Calculated properties

MACE-MPA-0 (machine-learned potential) gives ZrPd$_{2}$Au (I4/mmm) a G$_{H}$ of 73.75 GPa, an isotropic Young's modulus in the Voigt–Reuss–Hill (VRH) scheme of 194.7 GPa, a C$_{11}$ of 237.9 GPa, a C$_{12}$ of 148.1 GPa, a C$_{13}$ of 148.8 GPa and a C$_{33}$ of 254.5 GPa. SevenNet-l3i5 (machine-learned potential) predicts that Cu$_{2}$TlAlSe$_{4}$ (I-4) has a G$_{H}$ of 17.55 GPa, an isotropic Young's modulus in the Voigt–Reuss–Hill (VRH) scheme of 47.75 GPa, a C$_{11}$ of 71.73 GPa, a C$_{12}$ of 48.73 GPa, a C$_{13}$ of 49.66 GPa and a C$_{33}$ of 75.13 GPa.